First-principles data

OH-terminated amorphous HfO2 (6.7 OH nm⁻²), reaction MoCp2H2 → MoH(C5H5)2* + H* (MoCp2H2 = bis(cyclopentadienyl)dihydridomolybdenum), supercell area 1.19 nm², p_gas = 10 Pa by transition-state theory on optB88-vdW//r2SCAN+rVV10 (remark: r2SCAN+rVV10 missed its lab check on sticking probabilities; from a constrained structure, not a true saddle; one patch of a glass that a learned potential made; with estimated vibrations) → log10 of the rate constant from the adsorbed state in s⁻¹ at 250 °C -12.3